Simulation summary

Formula; Case; Functional; Remark; Al 2p3/2 binding energy (referenced to the vacuum level of the adsorbate-free surface, calibrated to one measured line) [eV]
bare α-Al2O3(0001); "surface Al atom (bonded to 3 O, and to F of the adsorbate; 0.2 Å above the adsorbate-free surface's top heavy atom) beside intact adsorbed CH3F, coverage 0.73 per nm²"; r²SCAN ΔSCF on r²SCAN+rVV10 geometries; "its lab check passed, but had no case like this; its calibration, in a metal, may not carry over"; 78.91